At the PBEsol+DMFT level, InCoMn₂N (P4/mmm) ((001) biaxial strain, ε = +1%) shows a maximum PM-phase persistent d-shell moment of 2.332 μB and a maximum equal-time d-shell moment of 2.849 μB.

According to DFT (r2SCAN), Al₂CuNiIr (P3m1) (at a pressure of 3 GPa) has a lattice parameter a of 3.975 Å, a lattice constant c of 5.038 Å, a mass density of 8.876 g cm⁻³, an avg. NN distance rNN of 2.415 Å and an average distance from the Ir site to its 11 nearest neighbors of 2.584 Å.

According to DFT (r2SCAN), Zr₂Se₃ (R3̄) (remark: doubtful) has a lattice constant c of 19.21 Å.

At the LMBJ level, NbYPb₂O₆ (C2/m) shows a computed Eg^dir of 3.410 eV.

According to DFT (r2SCAN), LiKRbP (P6₃mc) (remark: doubtful: it relaxed to a cell whose proportions differ from the given one's by over 8%) has an electron band mass of 0.21 m₀.

According to PET-OMAD-S (machine-learned potential), ordered Ga₀.₈Al₀.₂As₀.₄Sb₀.₆ (Imm2) has a θD from the mean sound velocity of 272.2 K.

At the DFT-PBEsol level, V3Mn4Si (R-3m) shows a formation energy per atom of -0.5 eV/atom.

According to r2SCAN+D3(BJ), Sr₄GeSeBr₂ (P2/m) has an average volume per atom of 33 Å³ per atom.